HSE gives AlNaRbCsH6 [F-43m] (+1% (001) biaxial strain, out-of-plane dimension fixed) a theoretical smallest direct gap of 3.535 eV.
PET-OMat-S (machine-learned potential) predicts that Ta3W6NbNi2 [Immm] has a bulk modulus of 233 GPa.
Stillinger-Weber (force field) gives ordered Cd0.25Zn0.75Se0.5Te0.5 [Cm] ((001) in-plane biaxial strain of +1.2%) (remark: without LO-TO splitting) a top optical phonon of 301 cm-1.
PET-OMAD-S (machine-learned potential) gives LaLuY2O6 [Pm] (+1% uniaxial strain along [100], other dimensions held) (remark: doubtful: it relaxed to a cell whose proportions differ from the given one's by over 8%) an energy relative to the unstrained cell of 0.641 meV/atom and a uniaxial stress, positive in tension of 1.491 GPa.
r2SCAN+rVV10 gives BaCO3 [R3m] (remark: doubtful: it relaxed to a cell whose proportions differ from the given one's by over 8%) a theoretical smallest direct gap of 5.547 eV.
HISS gives ZnSrO2 [P3121] a bulk modulus of 108 GPa.
GGA-PBEsol gives In4PN2Sb [Pm] a density of states within about 0.2 eV of the Fermi level of 0.159 states/eV per atom.
optB88-vdW gives Ga2Sc [P6/mmm] (remark: doubtful: it includes the strain energy of another functional's geometry) an energy of formation of -0.54 eV/atom.
r2SCAN-L gives IrGe2 [Pnnm] a volume of 17.5 Å³/atom.
r²SCAN gives ordered AlP0.5Sb0.5 [R3m] (1 GPa) a theoretical band gap of 0.62 eV.
r²SCAN predicts that Lu4Sr3O9 [R32] (lattice parameters set to Ba3Lu4O9 values) has a theoretical band gap of 3.38 eV.
TM predicts that Ca2SrBaP2O [I4mm] (-0.5% [001] uniaxial strain) has a volume of 24.4 Å³/atom.
PET-MAD-S 1.6 (machine-learned potential) gives Ga3Au2Y [P6/mmm] a lowest optical phonon at the zone centre (negative if imaginary) of -39.71 cm⁻¹.
PET-OMAD-S (machine-learned potential) predicts that ordered In0.6Ga0.4P0.8Sb0.2 [R3m] ((0001) in-plane biaxial strain of +1.6%) has a volume of 25.4 Å³/atom.
HSE predicts that RbAuO2 [Cmcm] has a highest zone-centre vibration of the computed cell of 631.4 cm⁻¹.
LDA predicts that CdI2-type VTe2 has a density of states within about 0.4 eV of the Fermi level of 0.946 states/eV per atom, a spin polarisation near the Fermi level of 30.54 % and a largest spin moment on one atom of 0.822 μB.
optB88-vdW gives Sn5ZrO3 [P31m] (remark: doubtful: it includes the strain energy of another functional's geometry) an energy of formation of -1.11 eV/atom.
N12-SX gives AlGaNAs [P2221] (+2% (010) biaxial strain, out-of-plane dimension fixed) a theoretical band gap of 0.00 eV.
PET-OMAD-S (machine-learned potential) gives BaCN2 [R-3m] a volume of 20.0 Å³/atom.
r2SCAN+SOC gives Zn6Au2CuNb3 [Cmmm] (-3.6% [010] uniaxial strain) (remark: doubtful) an energy relative to the unstrained cell of 5.069 meV/atom.
LDA gives Ga2CuAgO4 [P-6m2] ((0001) in-plane biaxial strain of -3.6%) an energy relative to the unstrained cell of 31.54 meV/atom and a mean in-plane stress, positive in tension of -13.65 GPa.
MACE-MPA-0+D3(BJ) (machine-learned potential) gives LaYMo2N6 [Pm] (+1.2% uniaxial strain along [001]) an energy relative to the unstrained cell of 0.583 meV/atom and a uniaxial stress, positive in tension of 0.978 GPa.
DD-r2SCANH predicts that Au5YBa2S6 [C2/m] has a theoretical smallest direct gap of 1.830 eV.
GGA-PBEsol predicts that FeYC [P4/nmm] has a volume of 14.3 Å³/atom.